CsLi2(NH2)3 (Cmcm)
functional: r2SCAN+rVV10
bulk modulus (K): 23 GPa

Ba2Ti5O9 (Pmm2)
functional: r2SCAN+U
bulk modulus (K): 165 GPa

h-WO$_{3}$ (P6/mmm)
functional: DFT (r2SCAN)
bulk modulus (K): 193 GPa
measured: WO3 (P21/c): bulk modulus 27 GPa

Sr$_{2}$Ru$_{3}$O$_{10}$ (P$\bar{1}$)
functional: DFT (r2SCAN)
bulk modulus (K): 61 GPa